DFT results

[r2SCAN+rVV10 on r2SCAN geometries] β-Si3N4(0001) with 6.0 Si–H bonds and 6.0 NH groups per nm², recoil ejection of SiH from the surface, kick along the outward normal to the group SiH as a whole, which has 3 Si-N bonds to the surface and whose Si lies 1.16 Å below the highest atom, 1.50 nm² cell at 0 K (remark: not checked against measurements): frozen-atom removal energy (to take neutral SiH far away with every atom frozen) = 13.46 eV
[HSE06 on r2SCAN geometries] Ge(100)-(2×1), with one H on each dimer atom, recoil ejection of H from the surface, kick 50° from the outward normal at a random open azimuth to the H atom, which has 1 H-Ge bond to the surface and is outermost, 1.28 nm² cell at 0 K (remark: the same calculation in r2SCAN missed its lab check on differences between elements' cohesive energies): frozen-atom removal energy (to take neutral H far away with every atom frozen) = 3.14 eV
[HSE06 on r2SCAN geometries] H/Si(111) (initially one H atop each surface Si) with 3.5 × 10¹⁴ cm⁻² of added HF, recoil ejection of F from the surface, kick along the outward normal to the F atom, which has 1 F-Si bond to the surface and lies 0.28 Å below the highest atom, 1.15 nm² cell at 0 K (remark: the same calculation in r2SCAN missed its lab check on differences between elements' cohesive energies): frozen-atom removal energy (to take neutral F far away with every atom frozen) = 6.62 eV
[PBEsol on r2SCAN geometries] monoclinic HfO2(-111), initially bare, with 0.8 HBr per nm² added, recoil ejection of HfBr from the surface, kick along the outward normal to the group HfBr as a whole with ligands that it shared with its neighbours, which has 6 Hf-O and 2 Br-Hf bonds to the surface and whose Hf lies 2.03 Å below the highest atom, 1.31 nm² cell at 0 K (remark: not checked against measurements): frozen-atom removal energy (to take neutral HfBr far away with every atom frozen) = 23.64 eV
[r2SCAN] initially clean Mo(110) with 1.2 F atoms added per nm², recoil ejection of MoF from the surface, kick along the outward normal to the group MoF as a whole with ligands that it shared with its neighbours, which has 10 Mo-Mo and 2 F-Mo bonds to the surface and whose Mo lies 1.48 Å below the highest atom, 0.84 nm² cell at 0 K (remark: this method missed its lab check on differences between elements' cohesive energies): frozen-atom removal energy (to take neutral MoF far away with every atom frozen) = 8.64 eV
[r2SCAN] initially clean Al(110) with 2.2 O atoms added per nm², recoil ejection of O from the surface, kick along the outward normal to the O atom, which has 3 O-Al bonds to the surface and is outermost, 0.90 nm² cell at 0 K (remark: this method missed its lab check on differences between elements' cohesive energies): frozen-atom removal energy (to take neutral O far away with every atom frozen) = 7.39 eV
[PBEsol on r2SCAN geometries] initially clean W(110) with 4.7 F atoms added per nm², recoil ejection of WF from the surface, kick along the outward normal to the group WF as a whole with ligands that it shared with its neighbours, which has 10 W-W, 1 W-F and 1 F-W bonds to the surface and whose W lies 1.52 Å below the highest atom, 0.85 nm² cell at 0 K (remark: the same calculation in r2SCAN missed its lab check on differences between elements' cohesive energies): frozen-atom removal energy (to take neutral WF far away with every atom frozen) = 10.99 eV
[PBEsol on r2SCAN geometries] rearranged form of fluorinated wurtzite ZnO(10-10), with F, recoil ejection of F from the surface, kick along the outward normal to the F atom, which has 3 F-Zn bonds to the surface and lies 1.93 Å below the highest atom, 1.34 nm² cell at 0 K (remark: not checked against measurements): frozen-atom removal energy (to take neutral F far away with every atom frozen) = 6.20 eV
[RPBE on r2SCAN geometries] AlN(0001), with NH2 on three in four of the top Al atoms and NH3 on the rest, then modified (NH2 replaced by F: 1.0 per nm²), recoil ejection of F from the surface, kick along the outward normal to the F atom, which has 1 F-Al bond to the surface and lies 0.80 Å below the highest atom, 1.00 nm² cell at 0 K (remark: not checked against measurements): frozen-atom removal energy (to take neutral F far away with every atom frozen) = 6.88 eV
[PBEsol on r2SCAN geometries] MgO(100) slab, bare before O was replaced by 2 Cl at 2.8 per nm², recoil ejection of Mg from the surface, kick along the outward normal to the Mg atom, which has 1 Mg-O and 3 Mg-Cl bonds to the surface and lies 0.40 Å below the highest atom, 1.41 nm² cell at 0 K (remark: not checked against measurements): frozen-atom removal energy (to take neutral Mg far away with every atom frozen) = 9.30 eV
[PBEsol on r2SCAN geometries] ML MoS2:Cl (Cl in place of S, 1.4 per nm²), recoil ejection of Cl from the surface, kick along the outward normal to the Cl atom, which has 3 Cl-Mo bonds to the surface and is outermost, 1.40 nm² cell at 0 K (remark: not checked against measurements): frozen-atom removal energy (to take neutral Cl far away with every atom frozen) = 3.47 eV
[PBEsol on r2SCAN geometries] initially clean Cu(110) with 8.4 Cl atoms added per nm², recoil ejection of Cu from the surface, kick along the outward normal to the Cu atom, which has 7 Cu-Cu and 2 Cu-Cl bonds to the surface and lies 1.82 Å below the highest atom, 0.72 nm² cell at 0 K (remark: the same calculation in r2SCAN missed its lab check on differences between elements' cohesive energies): frozen-atom removal energy (to take neutral Cu far away with every atom frozen) = 4.79 eV
[r2SCAN] fluorinated (0001) surface of α-Al2O3, with 5.1 terminal and 5.1 bridging F per nm², recoil ejection of O from the surface, kick along the outward normal to the O atom, which has 3 O-Al bonds to the surface and lies 2.37 Å below the highest atom, 1.37 nm² cell at 0 K (remark: not checked against measurements): frozen-atom removal energy (to take neutral O far away with every atom frozen) = 10.07 eV
[r2SCAN+rVV10 on r2SCAN geometries] reconstructed OH-terminated amorphous InGaZnO4 after substitution of OH by Br at an areal density of 3.4 nm⁻², recoil ejection of Zn from the surface, kick along the outward normal to the Zn atom, which has 3 Zn-O and 1 Zn-Br bonds to the surface and lies 1.80 Å below the highest atom, 1.16 nm² cell at 0 K (remark: not checked against measurements; a learned potential made the glass): frozen-atom removal energy (to take neutral Zn far away with every atom frozen) = 7.62 eV
[PBEsol on r2SCAN geometries] bare TiN(100) + 22.4 O/nm², recoil ejection of O from the surface, kick along the outward normal to the O atom, which has 2 O-Ti bonds to the surface and is outermost, 0.71 nm² cell at 0 K (remark: not checked against measurements): frozen-atom removal energy (to take neutral O far away with every atom frozen) = 9.20 eV
[r2SCAN] bare Pt(100) surface, recoil ejection of Pt from the surface, kick along the outward normal to the Pt atom, which has 8 Pt-Pt bonds to the surface and is outermost, 1.23 nm² cell at 0 K (remark: this method missed its lab check on differences between elements' cohesive energies): frozen-atom removal energy (to take neutral Pt far away with every atom frozen) = 6.57 eV
[r2SCAN] bare α-quartz SiO2(0001) surface, its dangling bonds closed by Si–O–Si bridges, with HF added (4.9 per nm²), recoil ejection of SiF2 from the surface, kick along the outward normal to the group SiF2 as a whole, which has 2 Si-O bonds to the surface and whose Si lies 1.34 Å below the highest atom, 1.44 nm² cell at 0 K (remark: not checked against measurements): frozen-atom removal energy (to take neutral SiF2 far away with every atom frozen) = 10.50 eV
[r2SCAN+rVV10 on r2SCAN geometries] initially bare cubic TaN(100), then modified (added F: 1.3 per nm²), recoil ejection of F from the surface, kick along the outward normal to the F atom, which has 1 F-Ta bond to the surface and is outermost, 0.77 nm² cell at 0 K (remark: not checked against measurements): frozen-atom removal energy (to take neutral F far away with every atom frozen) = 6.24 eV
[r2SCAN+rVV10 on r2SCAN geometries] fully H-passivated, Si-terminated 4H-SiC(0001), one H per top Si, recoil ejection of SiH from the surface, kick 25° from the outward normal at a random open azimuth to the group SiH as a whole, which has 3 Si-C bonds to the surface and whose Si lies 1.49 Å below the highest atom, 0.98 nm² cell at 0 K (remark: not checked against measurements): frozen-atom removal energy (to take neutral SiH far away with every atom frozen) = 10.50 eV
[PBEsol on r2SCAN geometries] bare zinc-blende ZnS(110), recoil ejection of Zn from the surface, kick along the outward normal to the Zn atom, which has 3 Zn-S bonds to the surface and lies 0.56 Å below the highest atom, 1.22 nm² cell at 0 K (remark: not checked against measurements): frozen-atom removal energy (to take neutral Zn far away with every atom frozen) = 5.36 eV
[HSE06 on r2SCAN geometries] GaN(0001), with three Cl for every four top Ga atoms, recoil ejection of N from the surface, kick along the outward normal to the N atom, which has 4 N-Ga bonds to the surface and lies 2.76 Å below the highest atom, 1.05 nm² cell at 0 K (remark: not checked against measurements): frozen-atom removal energy (to take neutral N far away with every atom frozen) = 8.71 eV
[r2SCAN] Ru(0001), with a quarter layer of O in hcp hollows (2×2), recoil ejection of O from the surface, kick along the outward normal to the O atom, which has 3 O-Ru bonds to the surface and is outermost, 1.01 nm² cell at 0 K (remark: this method missed its lab check on differences between elements' cohesive energies): frozen-atom removal energy (to take neutral O far away with every atom frozen) = 5.98 eV
[r2SCAN+rVV10 on r2SCAN geometries] Si0.5Ge0.5(100)-(2×1):H, one H per dimer atom, with an added O areal density of 3.3 nm⁻², recoil ejection of O from the surface, kick along the outward normal to the O atom, which has 2 O-Si bonds to the surface and lies 1.36 Å below the highest atom, 1.22 nm² cell at 0 K (remark: not checked against measurements): frozen-atom removal energy (to take neutral O far away with every atom frozen) = 8.66 eV
[HSE06 on r2SCAN geometries] pristine Cu2O(111), recoil ejection of Cu from the surface, kick along the outward normal to the Cu atom, which has 1 Cu-O bond to the surface and lies 1.23 Å below the highest atom, 1.24 nm² cell at 0 K (remark: not checked against measurements): frozen-atom removal energy (to take neutral Cu far away with every atom frozen) = 3.52 eV